DFT results

r2SCAN+rVV10 gives Li₉Mn₂P₄Cl [I4/m] a ΔHf of -0.9 eV per atom.
DFT (r2SCAN) gives AcPtGe [P6₃/mmc] a net magnetization of 0.0 μB per atom.
DFT (r2SCAN) gives BaWO4 [I41/amd] a ρ_calc of 5.53 g/cm^3, an energy relative to the most stable decomposition products of 42 meV per atom and an atomisation energy per atom of 6.39 eV per atom. As measured, BaWO4 (tetragonal, I41/a) has a density of 6.35 g/cm³.
DD-r2SCANH with spin-orbit coupling gives elpasolite K₂LiInF₆ a theoretical energy gap of 11.5 eV.
r2SCAN+rVV10 predicts that CsLiSnF6 [F-43m] has a ρ_calc of 4.21 g/cm^3, an energy relative to the most stable decomposition products of 103 meV per atom and an atomisation energy per atom of 4.19 eV per atom.
r2SCAN+U predicts that K₄Ba₃V₄O₁₅ [R3̄m] has a ρ_calc of 3.26 g/cm^3 and an energy relative to the most stable decomposition products of 96 meV per atom.
DFT (r2SCAN) predicts that Ni₈H [Fm3̄m] has a V/N of 10 Å^3/atom.
hybrid DFT (HSE06) predicts that CuGaSiSe₄ [I4̄] has a HSE06 bulk modulus of 43 GPa, a G_HSE06 of 28 GPa and an elastic modulus E at the HSE06 level of 70 GPa.
r2SCAN+rVV10 gives NiTa₄Se₃ [Pmc2₁] a ρ_calc of 10.74 g/cm^3, an atomisation energy per atom of 6.26 eV per atom and a N(EF) of 0.35 per eV per atom.
r2SCAN+U predicts that Ca₄FeO₅ [R3̄m] has a V/N of 13 Å^3/atom.
hybrid DFT (HSE06) predicts that Ba₃CdHf₄O₁₂ [Amm2] has a V/N of 14 Å^3/atom.
hybrid DFT (HSE06) gives ordered CaBeAs₀.₅P₁.₅ [Pm] a theoretical Eg^dir of 0.21 eV.